Simulation summary

Calculations on BaRhSeO6 (space group P312) with MACE-MPA-0 (machine-learned potential) yield an elastic stiffness coefficient c44 of 27.41 GPa, a VRH Poisson's ratio of 0.323, a longitudinal wave speed c_L in a polycrystal of 5.111 km s⁻¹, a polycrystalline shear wave velocity of 2.616 km s⁻¹ and a Debye temperature from elastic wave velocities of 354.7 K.
Calculations on Hf2RuPdP2 (space group P-4m2) with PET-OMat-S (machine-learned potential) yield an elastic stiffness coefficient c44 of 67.63 GPa, a VRH Poisson's ratio of 0.334, a longitudinal wave speed c_L in a polycrystal of 4.678 km s⁻¹, a polycrystalline shear wave velocity of 2.333 km s⁻¹ and a Debye temperature from elastic wave velocities of 298.1 K.